At the LAK on r²SCAN geometries level, Be-substituted GaN (P63mc, Ga-site dopant fraction 6.25%, dopant concentration 2.7×10²¹ cm⁻³) (periodic array of neutral dopants, at the undoped r2SCAN lattice, no spin-orbit coupling) (remark: not checked against measurements) shows a Fermi level below the valence band edge (undoped host with as many holes in jellium) of 0.264 eV.
According to TASK on r²SCAN geometries, Be-substituted GaN (P63mc, Ga-site dopant fraction 2.78%, dopant concentration 1.2×10²¹ cm⁻³) (periodic array of neutral dopants, at the undoped r2SCAN lattice, no spin-orbit coupling) (remark: not checked against measurements) has a Fermi level below the valence band edge of 0.154 eV and a Fermi level below the conduction band edge of 3.150 eV.
At the TASK on r²SCAN geometries level, Si (Fd-3m) with Ga on 3.12% of the Si sites (1.5×10²¹ cm⁻³) (periodic array of neutral dopants, at the undoped r2SCAN lattice, no spin-orbit coupling) (remark: not checked against measurements) shows a Fermi level below the valence band edge of 0.413 eV and a Fermi level below the conduction band edge of 1.329 eV.
According to LAK on r²SCAN geometries, bulk InAs (F-43m) in which Si substitutes for 6.25% of the As (N_Si = 1.1×10²¹ cm⁻³) (periodic array of neutral dopants, at the undoped r2SCAN+rVV10 lattice, no spin-orbit coupling) (remark: not checked against measurements) has a Fermi level below the valence band edge (undoped host with as many holes in rigid bands) of 0.273 eV and a density of states at the Fermi level (undoped host with as many holes in rigid bands) of 6.5e+21 per eV per cm³.
At the LAK on r²SCAN geometries level, 1.56 at.% Tl-substituted Ge (Fd-3m, impurity density 6.8×10²⁰ cm⁻³) (periodic array of neutral dopants, at the undoped r2SCAN lattice, no spin-orbit coupling, conduction band edge taken at L) (remark: not checked against measurements) shows a Fermi level below the valence band edge (undoped host with as many holes in jellium) of 0.321 eV.
According to r²SCAN, Al-substituted 3C-SiC (F-43m, 0.926% of the Si sublattice, dopant concentration 4.5×10²⁰ cm⁻³) (periodic array of neutral dopants, at the undoped r2SCAN lattice, no spin-orbit coupling) (remark: not checked against measurements) has a Fermi level below the valence band edge of 0.057 eV and a Fermi level below the conduction band edge of 1.754 eV.
At the r²SCAN level, SiGe (space group F-43m) doped with 3.7×10²⁰ cm⁻³ Ga occupying 1.56% of the Ge sublattice (ordered alloy, periodic array of neutral dopants, at the undoped r2SCAN lattice, no spin-orbit coupling) (remark: not checked against measurements) shows a Fermi level below the valence band edge (undoped host with as many holes in rigid bands) of 0.190 eV and a density of states at the Fermi level (undoped host with as many holes in rigid bands) of 3e+21 per eV per cm³.
At the TASK on r²SCAN geometries level, 1.56 at.% Al-substituted Ge (Fd-3m, impurity density 6.8×10²⁰ cm⁻³) (periodic array of neutral dopants, at the undoped r2SCAN lattice, no spin-orbit coupling, conduction band edge taken at L) (remark: not checked against measurements) shows a Fermi level below the valence band edge (undoped host with as many holes in rigid bands) of 0.361 eV and a density of states at the Fermi level (undoped host with as many holes in rigid bands) of 3.1e+21 per eV per cm³.
At the LAK on r²SCAN geometries level, InAs (space group F-43m) doped with 2.8×10²⁰ cm⁻³ Mg occupying 1.56% of the In sublattice (periodic array of neutral dopants, at the undoped r2SCAN+rVV10 lattice, no spin-orbit coupling) (remark: not checked against measurements) shows a Fermi level below the valence band edge of 0.109 eV and a Fermi level below the conduction band edge of 0.724 eV.
At the TASK on r²SCAN geometries level, SiGe (space group F-43m) doped with 7.3×10²⁰ cm⁻³ B occupying 3.12% of the Ge sublattice (ordered alloy, periodic array of neutral dopants, at the undoped r2SCAN lattice, no spin-orbit coupling) (remark: not checked against measurements) shows a Fermi level below the valence band edge of 0.322 eV and a Fermi level below the conduction band edge of 1.401 eV.
According to HSE06 on r²SCAN geometries, GaAs (space group F-43m) doped with 6.9×10²⁰ cm⁻³ Mg occupying 3.12% of the Ga sublattice (periodic array of neutral dopants, at the undoped r2SCAN lattice, no spin-orbit coupling) (remark: not checked against measurements) has a Fermi level below the valence band edge (undoped host with as many holes in jellium) of 0.232 eV.
According to LAK on r²SCAN geometries, Ge (Fd-3m) with Ga on 1.56% of the Ge sites (6.8×10²⁰ cm⁻³) (periodic array of neutral dopants, at the undoped r2SCAN lattice, no spin-orbit coupling, conduction band edge taken at L) (remark: not checked against measurements) has a Fermi level below the valence band edge (undoped host with as many holes in jellium) of 0.321 eV.
According to LAK on r²SCAN geometries, bulk InAs (F-43m) in which Cd substitutes for 6.25% of the In (N_Cd = 1.1×10²¹ cm⁻³) (periodic array of neutral dopants, at the undoped r2SCAN+rVV10 lattice, no spin-orbit coupling) (remark: not checked against measurements) has a Fermi level below the valence band edge of 0.252 eV and a Fermi level below the conduction band edge of 0.839 eV.
According to r²SCAN, 0.463 at.% In-substituted Ge (Fd-3m, impurity density 2.0×10²⁰ cm⁻³) (periodic array of neutral dopants, at the undoped r2SCAN lattice, no spin-orbit coupling, conduction band edge taken at L) (remark: not checked against measurements) has a Fermi level below the valence band edge of 0.148 eV and a Fermi level below the conduction band edge of 0.573 eV.
At the TASK on r²SCAN geometries level, Ga-substituted 3C-SiC (F-43m, 0.926% of the Si sublattice, dopant concentration 4.5×10²⁰ cm⁻³) (periodic array of neutral dopants, at the undoped r2SCAN lattice, no spin-orbit coupling) (remark: not checked against measurements) shows a Fermi level below the valence band edge (undoped host with as many holes in jellium) of 0.068 eV.
According to TASK on r²SCAN geometries, Si (Fd-3m) with B on 1.85% of the Si sites (9.2×10²⁰ cm⁻³) (periodic array of neutral dopants, at the undoped r2SCAN lattice, no spin-orbit coupling) (remark: not checked against measurements) has a Fermi level below the valence band edge (undoped host with as many holes in rigid bands) of 0.323 eV and a density of states at the Fermi level (undoped host with as many holes in rigid bands) of 4.5e+21 per eV per cm³.
According to LAK on r²SCAN+rVV10 geometries, 2H-MoS2 (P63/mmc) with Nb on 12.5% of the Mo sites (2.3×10²¹ cm⁻³) (bulk layered crystal, periodic array of neutral dopants, at the undoped r2SCAN+rVV10 lattice, no spin-orbit coupling) (remark: not checked against measurements) has a Fermi level below the valence band edge (undoped host with as many holes in rigid bands) of 0.719 eV and a density of states at the Fermi level (undoped host with as many holes in rigid bands) of 8e+21 per eV per cm³.
At the HSE06 on r²SCAN geometries level, Si$_{3}$Ge (P-4m2) doped with aluminum to 7.5×10²⁰ cm⁻³ (2.08% of the silicon sites) (ordered alloy, periodic array of neutral dopants, site beside 2 Si and 2 Ge, at the undoped r2SCAN lattice, site symmetry mm2, no spin-orbit coupling) (remark: not checked against measurements; another form is close in energy, and other methods may prefer it) shows a Fermi level below the valence band edge (undoped host with as many holes in rigid bands) of 0.277 eV and a density of states at the Fermi level (undoped host with as many holes in rigid bands) of 4.4e+21 per eV per cm³.
According to HSE06 on r²SCAN geometries, Si$_{3}$Ge (P-4m2) doped with indium to 7.5×10²⁰ cm⁻³ (6.25% of the germanium sites) (ordered alloy, periodic array of neutral dopants, at the undoped r2SCAN lattice, no spin-orbit coupling) (remark: not checked against measurements) has a Fermi level below the valence band edge (undoped host with as many holes in jellium) of 0.295 eV.
According to LAK on r²SCAN geometries, SiGe (space group F-43m) doped with 3.7×10²⁰ cm⁻³ In occupying 1.56% of the Ge sublattice (ordered alloy, periodic array of neutral dopants, at the undoped r2SCAN lattice, no spin-orbit coupling) (remark: not checked against measurements) has a Fermi level below the valence band edge of 0.176 eV and a Fermi level below the conduction band edge of 1.199 eV.
According to HSE06 on r²SCAN geometries, InAs (space group F-43m) doped with 6.6×10²⁰ cm⁻³ Si occupying 3.7% of the As sublattice (periodic array of neutral dopants, at the undoped r2SCAN+rVV10 lattice, no spin-orbit coupling) (remark: not checked against measurements) has a Fermi level below the valence band edge (undoped host with as many holes in jellium) of 0.218 eV.
According to LAK on r²SCAN geometries, the P-4m2 phase of Si$_{3}$Ge in which boron substitutes for 4.17% of the silicon atoms (1.5×10²¹ dopants per cm³) (ordered alloy, periodic array of neutral dopants, site beside 4 Si, at the undoped r2SCAN lattice, site symmetry -42m, no spin-orbit coupling) (remark: not checked against measurements; another form is close in energy, and other methods may prefer it) has a Fermi level below the valence band edge (undoped host with as many holes in jellium) of 0.420 eV.
According to LAK on r²SCAN+rVV10 geometries, 2H-MoSe$_{2}$:P (P63/mmc, [P] = 5.0×10²⁰ cm⁻³, 1.56% of Se sites) (bulk layered crystal, periodic array of neutral dopants, at the undoped r2SCAN+rVV10 lattice, no spin-orbit coupling) (remark: not checked against measurements; the sampled k-points may miss some valleys) has a Fermi level below the valence band edge (undoped host with as many holes in jellium) of 0.243 eV.
At the LAK on r²SCAN geometries level, bulk SiGe (F-43m) in which Al substitutes for 6.25% of the Ge (N_Al = 1.5×10²¹ cm⁻³) (ordered alloy, periodic array of neutral dopants, at the undoped r2SCAN lattice, no spin-orbit coupling) (remark: not checked against measurements) shows a Fermi level below the valence band edge of 0.405 eV and a Fermi level below the conduction band edge of 1.441 eV.